Calculated properties

As3 Se1 Te2 [P-3m1] by r2SCAN+D4 => formation energy 0.02 eV per atom
Br23 H32 I1 N8 Te4 [P4mm] by HSE06+D3 => formation energy -0.54 eV per atom
Au4 In2 La1 [I4/mmm] by r2SCAN meta-GGA => formation energy -0.57 eV per atom
Cu7 In9 S16 [I-4], no spin by r2SCANh => formation energy -0.62 eV per atom
CaSnSe2 [R-3m] by r2SCAN+rVV10 => formation energy -1.33 eV per atom
As7 In8 P1 [F-43m] by r2SCANh => formation energy -0.41 eV per atom
Be4 Li1 P3 [R-3m] by r2SCAN meta-GGA => formation energy -0.44 eV per atom
La1 Mo1 O4 [C2/c] by r2SCAN meta-GGA => formation energy -2.88 eV per atom
Al31Ge16SbS16 [P2] by r2SCANh => formation energy -0.50 eV per atom
Sc2AsS [P63/mmc] by r2SCAN meta-GGA => formation energy -1.84 eV per atom
O9 Sr2 Ta5 [P4/mmm] by r2SCAN meta-GGA => formation energy -2.81 eV per atom
Nb2 O8 Zn1 Zr1 [P2] by r2SCAN meta-GGA => formation energy -2.91 eV per atom
Ag1 P1 S3 [C2/m] by r2SCAN+rVV10 => formation energy -0.24 eV per atom
La2 Sn1 Te1 [C2/c] by r2SCAN+rVV10 => formation energy -1.43 eV per atom
CsTbZnSe3 [Cmcm] by r2SCAN+rVV10 => formation energy -1.66 eV per atom
MgPt2Si [Cmcm] by r2SCAN meta-GGA => formation energy -0.83 eV per atom
Ta3V7Si6 [P-62m] by r2SCAN meta-GGA => formation energy -0.62 eV per atom
Cu5 Er4 P7 [I-42m] by r2SCAN meta-GGA => formation energy -0.93 eV per atom
B2 C1 Ni2 Tb1 [I4/mmm] by r2SCAN meta-GGA => formation energy -0.57 eV per atom
CaP3 [C2/m] by r2SCAN+rVV10 => formation energy -0.77 eV per atom
O3 Y2 [R-3] by r2SCAN meta-GGA => formation energy -3.84 eV per atom [lab value: O3 Y2 (cubic, Ia-3): formation enthalpy = -455.4 kcal/mol (298 K)]
Pd2 Sn3 [P6_3/mmc] by r2SCAN meta-GGA => formation energy -0.40 eV per atom
I-Cu2WSe4 by r2SCAN+rVV10 => formation energy -0.36 eV per atom
Y7Mn8SbTe8O48 [P-1] by r2SCAN+U => formation energy -2.17 eV per atom
CaIn2O4 [Fd-3m] by r2SCAN meta-GGA => formation energy -2.25 eV per atom
BeGeN2 [Pmc21] by HSE06 hybrid DFT => formation energy -0.69 eV per atom
Bi5 O12 Ru2 [C2/m] by r2SCAN+rVV10 => formation energy -1.28 eV per atom
Br4 Pd4 Te3 [P-1] by r2SCAN+rVV10 => formation energy -0.42 eV per atom
N1 Nb54 [P4/mmm], no spin by r2SCAN meta-GGA => formation energy -0.05 eV per atom
Al2 Ca2 O6 Sr1 [R-3m] by r2SCAN+rVV10 => formation energy -3.29 eV per atom
Ho3Au3Sb4 [I-43d] by r2SCAN meta-GGA => formation energy -0.91 eV per atom
Sr2Au3Ge5 [Ibam] by r2SCAN meta-GGA => formation energy -0.46 eV per atom